intermetallic Sc6IrCo5 [Cmmm, no. 65], ε_[001] = +3%, uniaxial / r2SCAN / total magnetic moment per atom: 0.12 μB/atom
copper aluminum gallium oxide Cu4AlGaO7 [P6_3/mmc, no. 194] / PBEsol (remark: doubtful) / heat of formation: -1.18 eV per atom
Ag2 Fe1 Ge1 Se4 [Pmn2_1, no. 31] / PBEsol (remark: not the ground state) / volume per atom: 23.8 A^3/atom
intermetallic Fe7Pt [I4/mmm, no. 139] / PBEsol / volume per atom: 11.8 A^3/atom
MoCo2Cu [I4/mmm] / PBEsol / softest optical mode frequency at q = 0 (negative if unstable): 163.4 cm^-1
Ti2W3Ni [C2], at 6 GPa / PBEsol / near-Fermi-level density of states (DOS, window half-width ≈ 0.2 eV): 0.959 states/eV per atom
Pb3ZnSSe3 [Amm2], at 1 GPa / GW (G0W0@HSE06) / calculated energy band gap: 0.90 eV
As4 Ge1 V1 Zn2 [I-42m, no. 121] / r2SCAN (remark: not the ground state) / volume per atom: 22.4 A^3/atom
intermetallic Pt2Al [Pnma, no. 62], +1.5% isotropic strain within the (100) plane / PBEsol / volume per atom: 14.7 A^3/atom
C6 Hf1 Mo2 Si3 [P3m1, no. 156] / r2SCAN / heat of formation: 0.07 eV per atom
Cd2 Hg2 S3 Se1 [Pm, no. 6] / HSE06 / heat of formation: -0.49 eV per atom
Fe4SiGe3 [Im-3m] / LDA (remark: doubtful) / near-Fermi-level density of states (DOS, window half-width ≈ 0.2 eV): 0.403 states/eV per atom
V2O5 (divanadium pentoxide) [Pbam, no. 55], +4.5% [010]/[001] shear strain / PBEsol (remark: doubtful: it relaxed to a cell whose proportions differ from the given one's by over 8%) / effective mass of electrons: 0.92 mₑ
KBi2NbO6 [R3] / PBEsol / onset of the high-absorption region (α ≥ 10/μm): 3.142 eV / optical reflectivity at a wavelength of 589 nm: 21.23 % / 589 nm refractive index: 2.709 / extinction coefficient at 589 nm: 0.000 / 193 nm refractive index: 1.762 / extinction coefficient at 193 nm: 1.663
cesium potassium vanadium bromide Cs2KVBr6 [Fm-3m, no. 225], treated as non-magnetic / MS2 (remark: doubtful: it includes the strain energy of another functional's geometry) / energy relative to the solution obtained from ferromagnetic initial spins: 1364 meV per V atom
As7 B3 Ga4 [R3m, no. 160], +1% isotropic strain within the (0001) plane / PBEsol / energy difference ΔE with respect to the unstrained lattice: 2.163 meV atom⁻¹ / average in-plane stress (σxx + σyy)/2 (tensile > 0): 1.842 GPa
intermetallic Sr2Au3Ag4 [Fmmm, no. 69], uniaxial strain ∥ [001]: +1.5%, transverse dimensions constant / r2SCAN / near-Fermi-level density of states (DOS, window half-width ≈ 0.2 eV): 0.336 states/eV per atom / energy difference ΔE with respect to the unstrained lattice: 1.676 meV atom⁻¹ / longitudinal stress in uniaxial tension (+) or compression (−): 1.509 GPa
O20 P4 V3 W1 [P2, no. 3] / PBE+U / total magnetic moment per atom: 0.04 μB/atom
intermetallic NiIn5 [P4/mmm, no. 123] / LDA (remark: doubtful: it includes the strain energy of another functional's geometry) / heat of formation: 0.01 eV per atom
intermetallic FeRu3Al12 [Amm2, no. 38], -0.75% isotropic strain within the (001) plane / r2SCAN / volume per atom: 16.5 A^3/atom
Zr2PbP [P63/mmc] / r2SCAN / volume per atom: 21.8 A^3/atom
As1 Sb2 Te4 [R-3m, no. 166] / optB86b-vdW / near-Fermi-level density of states (DOS, window half-width ≈ 0.2 eV): 0.530 states/eV per atom
lanthanum titanium oxide La4Ti3O12 [R-3, no. 148], +1.8% [11-20]/[1-100] shear strain / r2SCAN (remark: doubtful) / harmonic mean of the directional hole effective masses: 1.353 mₑ
Pb3CdSSe3 [Imm2], -1% uniaxial strain along [100] / r2SCAN / calculated lowest direct bandgap: 1.413 eV